| compound | symmetry | theory | calculated band gap [eV] |
|---|---|---|---|
| orthorhombic BaCaZnP₂ (barium calcium zinc phosphide) | No. 36 | HSE06 | 1.2 |
| tetragonal Ca₈As₅Br | No. 82 | HSE06 | 2.1 |
| tetragonal Rh-Ir-Al compound RhIr₃Al₄ | No. 139 | r2SCAN | 0.0 |
| RhPdAs | P4/nmm | HSE06 | 0.0 |
| tetragonal ScNbSi₂O₈ | No. 119 | HSE06 | 4.5 |
| tetragonal Ca₂CuO₂I₂ | No. 139 | HSE06 | 2.5 |
| orthorhombic Zr₃SbN | No. 63 | r2SCAN | 0.0 |
| tetragonal TaNb₂O₆ (tantalum niobium oxide) | No. 136 | HSE06 | 0.0 |
| monoclinic RaSi(PO₄)₂ | No. 12 | HSE06 | 7.0 |
| monoclinic USbS₄ | No. 12 | HSE06 | 1.5 |